Simulation summary

Compound  System  Method  Remark  Result
Ta(NH3)F4_ad on N-term. ε-TaN(10-11)  -  r²SCAN+rVV10//rev-vdW-DF2  the same calculation in rev-vdW-DF2 missed its lab check  formation energy referenced to solid Ta and gas-phase HF, NH3 and H2 -9.30 eV
interstitial O in non-crystalline In-Zn oxide of metal ratio In:Zn = 5:1  site whose q = 0 relaxed structure is a peroxide, In–O distances 2.16 and 2.24 Å to one O and 2.16 and 2.28 Å to its partner, n-type limit with E_F at the CBM, ½O2 reservoir  HISS  a learned potential made the glass; not checked against measurements, and a related check on crystals missed; a single hole may be bound too weakly; one site in one model; includes a lasting rearrangement of the glass  defect formation energy, q = -1 0.28 eV